Within ωB97M-V/SMD//B3LYP-D4, the second transition state in the aqueous oxidation of the Si-Ge bond of SiH(GeH3)(SiH3)-GeH3 (a cluster model of SiGe) by HO2⁻ (3 further explicit waters, etchant at 1 mol/L, multistep oxidation; at this point: Ge-O forms, Si-Ge breaks and O-O breaks) is found to have a Si-Ge Wiberg bond order (bond to the leaving group) of 0.59, an intrinsic atomic orbital charge on the central Si of 0.50 e and an intrinsic atomic orbital charge on the leaving Ge of 0.06 e. Within ωB97M-V/SMD//B3LYP-D4, the first intermediate in the aqueous cleavage of the Si-Ge bond of SiH2F-GeH3 (a cluster model of SiGe) by water (3 further explicit waters, in pure water, associative path; at this point: adduct) is found to have a Si-Ge Wiberg bond order (bond to the leaving group) of 0.93, an intrinsic atomic orbital charge on the central Si of 0.97 e, an intrinsic atomic orbital charge on the leaving Ge of 0.14 e and a Si-O Wiberg bond order (new bond) of 0.45. the transition state in the aqueous oxidation of the Si-Ge bond of Si(GeH3)3-GeH3 (a cluster model of SiGe) by peracetic acid (3 further explicit waters, etchant at 1 mol/L, one-step oxidation; at this point: Si-O forms, Ge-O forms, Si-Ge breaks, O-O breaks and H transfer) was studied in ωB97M-V/SMD//B3LYP-D4, where its Si-Ge Wiberg bond order (bond to the leaving group) equals 0.76, its intrinsic atomic orbital charge on the central Si equals 0.37 e, its intrinsic atomic orbital charge on the leaving Ge equals 0.23 e and its Si-O Wiberg bond order (forming bond) equals 0.42. Within ωB97M-V/SMD//B3LYP-D4, the second intermediate (Int2) for H2F3⁻ attack on Si(GeH3)(OH)2-GeH3 (a cluster representing SiGe) leading to Si–Ge bond rupture in water (3 further explicit waters, etchant at 1 mol/L, associative path; at this point: adduct) is found to have a Si-Ge Wiberg bond order (bond to the leaving group) of 0.89, an intrinsic atomic orbital charge on the central Si of 1.19 e, an intrinsic atomic orbital charge on the leaving Ge of 0.12 e and a Si-F Wiberg bond order (new bond) of 0.39. the second transition state in the aqueous cleavage of the Si-Ge bond of Si(OH)3-GeH3 (a cluster model of SiGe) by HF (3 further explicit waters, etchant at 1 mol/L, associative path; at this point: Si-Ge breaks) was studied in ωB97M-V/SMD//B3LYP-D4, where its Si-Ge Wiberg bond order (bond to the leaving group) equals 0.24, its intrinsic atomic orbital charge on the central Si equals 1.92 e and its intrinsic atomic orbital charge on the leaving Ge equals -0.35 e. the transition state in the aqueous oxidation of the Si-Ge bond of SiH2(GeH3)-GeH3 (a cluster model of SiGe) by peracetic acid with HF (3 further explicit waters, etchant at 1 mol/L, its parts already together, one-step oxidation; at this point: Si-O forms, Ge-O forms, Si-Ge breaks, O-O breaks and 2 H transfers) was studied in ωB97M-V/SMD//B3LYP-D4, where its Si-Ge Wiberg bond order (bond to the leaving group) equals 0.76, its intrinsic atomic orbital charge on the central Si equals 0.53 e, its intrinsic atomic orbital charge on the leaving Ge equals 0.18 e and its Si-O Wiberg bond order (forming bond) equals 0.40. Within ωB97M-V/SMD//B3LYP-D4, the first TS on the Si–Ge cleavage pathway for water attack on the SiGe model cluster SiHF2-GeH3 in aqueous solution (3 further explicit waters, in pure water, associative path; at this point: Si-O forms and 2 H transfers) is found to have a Si-Ge Wiberg bond order (bond to the leaving group) of 0.89, an intrinsic atomic orbital charge on the central Si of 1.37 e, an intrinsic atomic orbital charge on the leaving Ge of 0.11 e and a Si-O Wiberg bond order (forming bond) of 0.50. the intermediate in the aqueous cleavage of the Si-Ge bond of SiH3-GeH3 (a cluster model of SiGe) by HF (3 further explicit waters, etchant at 1 mol/L, associative path; at this point: adduct) was studied in ωB97M-V/SMD//B3LYP-D4, where its Si-Ge Wiberg bond order (bond to the leaving group) equals 0.78, its intrinsic atomic orbital charge on the central Si equals 0.71 e, its intrinsic atomic orbital charge on the leaving Ge equals 0.02 e and its Si-F Wiberg bond order (new bond) equals 0.31. Within ωB97M-V/SMD//B3LYP-D4, the first intermediate on the reaction path for Si–Ge cleavage by OH⁻(aq) in SiGe modeled as the SiH2(OH)-Ge(GeH3)3 cluster (3 further explicit waters, etchant at 1 mol/L, associative path; at this point: adduct) is found to have a Si-Ge Wiberg bond order (bond to the leaving group) of 0.84, an intrinsic atomic orbital charge on the central Si of 0.98 e and an intrinsic atomic orbital charge on the leaving Ge of -0.20 e. the intermediate in the aqueous oxidation of the Si-Ge bond of SiH2(OH)-Ge(SiH3)3 (a cluster model of SiGe) by peracetic acid (3 further explicit waters, etchant at 1 mol/L, multistep oxidation; at this point: adduct) was studied in ωB97M-V/SMD//B3LYP-D4, where its Si-Ge Wiberg bond order (bond to the leaving group) equals 0.81, its intrinsic atomic orbital charge on the central Si equals 1.01 e and its intrinsic atomic orbital charge on the leaving Ge equals -0.35 e. Si(GeH3)2(OH)–GeH3 in aqueous solution (reactant, before attack at the bond written as a dash) was studied in ωB97M-V/SMD//B3LYP-D4, where its Si-Ge Wiberg bond order (bond to the leaving group) equals 0.94, its intrinsic atomic orbital charge on the central Si equals 0.64 e, its intrinsic atomic orbital charge on the leaving Ge equals 0.19 e, its HOMO energy equals -9.041 eV and its LUMO energy (may be a diffuse state) equals 0.870 eV. the second transition state in the aqueous oxidation of the Si-Ge bond of Si(GeH3)3-GeH3 (a cluster model of SiGe) by H2O2 (3 further explicit waters, etchant at 1 mol/L, multistep oxidation; at this point: Ge-O forms, Si-Ge breaks and O-O breaks) was studied in ωB97M-V/SMD//B3LYP-D4, where its Si-Ge Wiberg bond order (bond to the leaving group) equals 0.81, its intrinsic atomic orbital charge on the central Si equals 0.35 e and its intrinsic atomic orbital charge on the leaving Ge equals 0.21 e. Within ωB97M-V/SMD//B3LYP-D4, the intermediate in the aqueous oxidation of the Si-Ge bond of SiH(OH)2-GeH3 (a cluster model of SiGe) by HO2⁻ (3 further explicit waters, etchant at 1 mol/L, multistep oxidation; at this point: adduct) is found to have a Si-Ge Wiberg bond order (bond to the leaving group) of 0.79, an intrinsic atomic orbital charge on the central Si of 1.31 e and an intrinsic atomic orbital charge on the leaving Ge of 0.08 e. Within ωB97M-V/SMD//B3LYP-D4, the SiGe cluster model Si(GeH3)(OH)2-GeH3 at the first transition state of its H3PO4-facilitated Si–Ge hydrolysis in water (3 further explicit waters, etchant at 1 mol/L, associative path; at this point: Si-O forms) is found to have a Si-Ge Wiberg bond order (bond to the leaving group) of 0.83, an intrinsic atomic orbital charge on the central Si of 1.17 e, an intrinsic atomic orbital charge on the leaving Ge of 0.06 e and a Si-O Wiberg bond order (forming bond) of 0.25. the third transition state in the aqueous oxidation of the Si-Ge bond of SiH2(OH)-Ge(GeH3)3 (a cluster model of SiGe) by peracetic acid (3 further explicit waters, etchant at 1 mol/L, multistep oxidation; at this point: Si-O forms, Ge-O forms, Si-Ge breaks and O-O breaks) was studied in ωB97M-V/SMD//B3LYP-D4, where its Si-Ge Wiberg bond order (bond to the leaving group) equals 0.70, its intrinsic atomic orbital charge on the central Si equals 0.99 e, its intrinsic atomic orbital charge on the leaving Ge equals -0.13 e and its Si-O Wiberg bond order (forming bond) equals 0.05. Within ωB97M-V/SMD//B3LYP-D4, the first transition state in the aqueous oxidation of the Si-Ge bond of SiHF2-GeH3 (a cluster model of SiGe) by peracetic acid (3 further explicit waters, etchant at 1 mol/L, multistep oxidation; at this point: Si-O forms and H transfer) is found to have a Si-Ge Wiberg bond order (bond to the leaving group) of 0.93, an intrinsic atomic orbital charge on the central Si of 1.34 e, an intrinsic atomic orbital charge on the leaving Ge of 0.16 e and a Si-O Wiberg bond order (forming bond) of 0.31. the first transition state in the aqueous oxidation of the Si-Ge bond of Si(GeH3)(OH)2-GeH3 (a cluster model of SiGe) by peracetic acid with HF (3 further explicit waters, etchant at 1 mol/L, its parts already together, multistep oxidation; at this point: Si-O forms and H transfer) was studied in ωB97M-V/SMD//B3LYP-D4, where its Si-Ge Wiberg bond order (bond to the leaving group) equals 0.92, its intrinsic atomic orbital charge on the central Si equals 1.13 e, its intrinsic atomic orbital charge on the leaving Ge equals 0.18 e and its Si-O Wiberg bond order (forming bond) equals 0.23. the first transition state for Si–Ge bond cleavage in SiH3-GeH3 (SiGe cluster model) by HF in water (3 further explicit waters, etchant at 1 mol/L, associative path; at this point: Si-F forms and 2 H transfers) was studied in ωB97M-V/SMD//B3LYP-D4, where its Si-Ge Wiberg bond order (bond to the leaving group) equals 0.80, its intrinsic atomic orbital charge on the central Si equals 0.72 e, its intrinsic atomic orbital charge on the leaving Ge equals 0.03 e and its Si-F Wiberg bond order (forming bond) equals 0.31. Within ωB97M-V/SMD//B3LYP-D4, the first intermediate on the reaction path for Si–Ge cleavage by OH⁻(aq) in SiGe modeled as the SiH2(OH)-GeH3 cluster (3 further explicit waters, etchant at 1 mol/L, associative path; at this point: adduct) is found to have a Si-Ge Wiberg bond order (bond to the leaving group) of 0.70, an intrinsic atomic orbital charge on the central Si of 1.09 e and an intrinsic atomic orbital charge on the leaving Ge of -0.03 e. the second intermediate in the aqueous cleavage of the Si-Ge bond of SiH3-GeH3 (a cluster model of SiGe) by F⁻ (3 further explicit waters, etchant at 1 mol/L, associative path; at this point: with the bond broken and a new group on the center) was studied in ωB97M-V/SMD//B3LYP-D4, where its Si-Ge Wiberg bond order (bond to the leaving group) equals 0.07, its intrinsic atomic orbital charge on the central Si equals 1.01 e, its intrinsic atomic orbital charge on the leaving Ge equals -0.33 e and its Si-F Wiberg bond order (new bond) equals 0.54. Within ωB97M-V/SMD//B3LYP-D4, the second intermediate (Int2) for HF2⁻ attack on SiHF2-GeH3 (a cluster representing SiGe) leading to Si–Ge bond rupture in water (3 further explicit waters, etchant at 1 mol/L, associative path; at this point: adduct) is found to have a Si-Ge Wiberg bond order (bond to the leaving group) of 0.74, an intrinsic atomic orbital charge on the central Si of 1.48 e and an intrinsic atomic orbital charge on the leaving Ge of 0.02 e. the second transition state in the aqueous oxidation of the Si-Ge bond of SiH2(GeH3)-GeH3 (a cluster model of SiGe) by H2O2 with NH3 (3 further explicit waters, etchant at 1 mol/L, its parts already together, multistep oxidation; at this point: Ge-O forms, Si-Ge breaks, O-O breaks and 2 H transfers) was studied in ωB97M-V/SMD//B3LYP-D4, where its Si-Ge Wiberg bond order (bond to the leaving group) equals 0.56, its intrinsic atomic orbital charge on the central Si equals 0.65 e and its intrinsic atomic orbital charge on the leaving Ge equals 0.05 e. Within ωB97M-V/SMD//B3LYP-D4, the first intermediate in the aqueous oxidation of the Si-Ge bond of SiH(GeH3)(OH)-GeH3 (a cluster model of SiGe) by peracetic acid (3 further explicit waters, etchant at 1 mol/L, multistep oxidation; at this point: adduct) is found to have a Si-Ge Wiberg bond order (bond to the leaving group) of 0.87, an intrinsic atomic orbital charge on the central Si of 0.87 e and an intrinsic atomic orbital charge on the leaving Ge of 0.15 e. Within ωB97M-V/SMD//B3LYP-D4, TS1 for Si–Ge bond cleavage in Si(GeH3)2F-GeH3 (SiGe cluster model) by aqueous OH⁻ (3 further explicit waters, etchant at 1 mol/L, associative path; at this point: Si-O forms and 2 H transfers) is found to have a Si-Ge Wiberg bond order (bond to the leaving group) of 0.96, an intrinsic atomic orbital charge on the central Si of 0.66 e, an intrinsic atomic orbital charge on the leaving Ge of 0.22 e and a Si-O Wiberg bond order (forming bond) of 0.13. Within ωB97M-V/SMD//B3LYP-D4, aqueous SiH(GeH3)2-GeH3 (before any attack on the bond shown by the dash) is found to have a Si-Ge Wiberg bond order (bond to the leaving group) of 0.99, an intrinsic atomic orbital charge on the central Si of 0.14 e, an intrinsic atomic orbital charge on the leaving Ge of 0.24 e, a HOMO energy of -9.488 eV and a LUMO energy (may be a diffuse state) of 1.269 eV. the intermediate in the aqueous oxidation of the Si-Ge bond of SiH(SiH3)2-GeH3 (a cluster model of SiGe) by H2O2 (3 further explicit waters, etchant at 1 mol/L, multistep oxidation; at this point: adduct) was studied in ωB97M-V/SMD//B3LYP-D4, where its Si-Ge Wiberg bond order (bond to the leaving group) equals 0.73, its intrinsic atomic orbital charge on the central Si equals 0.34 e, its intrinsic atomic orbital charge on the leaving Ge equals 0.00 e and its Si-O Wiberg bond order (new bond) equals 0.33. the second transition state in the aqueous oxidation of the Si-Ge bond of Si(GeH3)(OH)2-GeH3 (a cluster model of SiGe) by HO2⁻ (3 further explicit waters, etchant at 1 mol/L, multistep oxidation; at this point: Ge-O forms, Si-Ge breaks, O-O breaks and H transfer) was studied in ωB97M-V/SMD//B3LYP-D4, where its Si-Ge Wiberg bond order (bond to the leaving group) equals 0.56, its intrinsic atomic orbital charge on the central Si equals 1.35 e and its intrinsic atomic orbital charge on the leaving Ge equals 0.07 e. Within ωB97M-V/SMD//B3LYP-D4, the intermediate in the aqueous oxidation of the Si-Ge bond of Si(GeH3)2(OH)-GeH3 (a cluster model of SiGe) by HO2⁻ (3 further explicit waters, etchant at 1 mol/L, multistep oxidation; at this point: adduct) is found to have a Si-Ge Wiberg bond order (bond to the leaving group) of 0.85, an intrinsic atomic orbital charge on the central Si of 0.90 e and an intrinsic atomic orbital charge on the leaving Ge of 0.12 e. Within ωB97M-V/SMD//B3LYP-D4, the second intermediate (Int2) for HF2⁻ attack on SiH(GeH3)(SiH3)-GeH3 (a cluster representing SiGe) leading to Si–Ge bond rupture in water (3 further explicit waters, etchant at 1 mol/L, associative path; at this point: with the bond broken and a new group on the center) is found to have a Si-Ge Wiberg bond order (bond to the leaving group) of 0.07, an intrinsic atomic orbital charge on the central Si of 0.69 e, an intrinsic atomic orbital charge on the leaving Ge of -0.31 e and a Si-F Wiberg bond order (new bond) of 0.52. the second saddle point along the reaction coordinate for Si–Ge cleavage by OH⁻ in water (SiGe modeled as a SiH(GeH3)F-GeH3 cluster) (3 further explicit waters, etchant at 1 mol/L, associative path; at this point: Si-Ge breaks) was studied in ωB97M-V/SMD//B3LYP-D4, where its Si-Ge Wiberg bond order (bond to the leaving group) equals 0.33, its intrinsic atomic orbital charge on the central Si equals 1.20 e and its intrinsic atomic orbital charge on the leaving Ge equals -0.27 e. the intermediate in the aqueous oxidation of the Si-Ge bond of SiF3-GeH3 (a cluster model of SiGe) by peracetic acid (3 further explicit waters, etchant at 1 mol/L, multistep oxidation; at this point: adduct) was studied in ωB97M-V/SMD//B3LYP-D4, where its Si-Ge Wiberg bond order (bond to the leaving group) equals 0.85, its intrinsic atomic orbital charge on the central Si equals 1.68 e, its intrinsic atomic orbital charge on the leaving Ge equals 0.12 e and its Si-O Wiberg bond order (new bond) equals 0.50. Within ωB97M-V/SMD//B3LYP-D4, the second transition structure along the aqueous reaction pathway for water-induced Si–Ge scission in SiGe modeled as a Si(GeH3)2(OH)-GeH3 cluster (3 further explicit waters, in pure water, associative path; at this point: H transfer) is found to have a Si-Ge Wiberg bond order (bond to the leaving group) of 0.64, an intrinsic atomic orbital charge on the central Si of 0.90 e and an intrinsic atomic orbital charge on the leaving Ge of -0.08 e.